Simulation summary

## InGaZnO4 (amorphous), In atom (with a share of the trapped electrons; neighbours O at 2.11, 2.18, 2.18 and 2.46 Å; nearest metal In at 2.84 Å; 4.25 Å from the defect) at interstitial H (charge -1; as a hydroxyl; nearest metals Zn at 2.4 Å, Zn at 2.5 Å, In at 2.6 Å, Zn at 3.0 Å and Ga at 3.4 Å)
HSE06 ΔSCF on r2SCAN geometries results
remark: not checked against measurements; a learned potential made the glass; metals trap two of the electrons, and in HSE06 such forms are almost never as stable as charge +1; without the cell's charged background, about 0.2 eV higher per unit of positive charge
XPS chemical shift ΔE_b of the In 3d level relative to its mean in the defect-free film: -0.47 eV